Calculated properties

GaBNP, neutral vacancy on the gallium sublattice (V<sub>Ga</sub>) in a sheet, 32-atom cell, from the pure elements by MACE-MPA-0 (machine-learned potential) -> defect formation energy 1.79 eV
Al<sub>3</sub>Ga<sub>2</sub>N<sub>4</sub>P in R3m, no. 160, neutral vacancy on the aluminum sublattice (V<sub>Al</sub>) (site 2 of 3), 30-atom cell, from the pure elements by DFT-HSE06 (remark: doubtful: it includes the strain energy of another functional's geometry) -> defect formation energy 0.72 eV
SnSc<sub>2</sub>N in P6<sub>3</sub>/mmc, no. 194, neutral native nitrogen interstitial (N<sub>i</sub>), 32-atom cell, from the pure elements by DFT-r2SCAN -> defect formation energy -0.21 eV
Zn<sub>2</sub>CdSeTe<sub>2</sub> in I-4m2, no. 119, neutral vacancy on the selenium sublattice (V<sub>Se</sub>), 30-atom cell, from the pure elements by DFT-r2SCAN -> defect formation energy 3.44 eV
Sc5InAl2 in I4/mcm, neutral In-on-Sc antisite (12-fold site), 32-atom cell, from the pure elements by DFT-PBEsol -> defect formation energy 0.29 eV
HfZrSe3Te in C2/m, neutral Zr-on-Hf antisite, 36-atom cell, from the pure elements by DFT (LDA) (remark: doubtful: it includes the strain energy of another functional's geometry) -> defect formation energy -0.08 eV
YAcNa<sub>2</sub>S<sub>4</sub> in P2/m, no. 10, neutral vacancy on the actinium sublattice (V<sub>Ac</sub>), 32-atom cell, from the pure elements by MACE-MPA-0 (machine-learned potential) -> defect formation energy 8.50 eV
SiGe<sub>3</sub>N<sub>4</sub>O<sub>2</sub> in P1, no. 1, neutral vacancy on the oxygen sublattice (V<sub>O</sub>) (next to 2 Ge), 30-atom cell, from the pure elements by SevenNet-0+D3(BJ) (machine-learned potential) -> defect formation energy 3.81 eV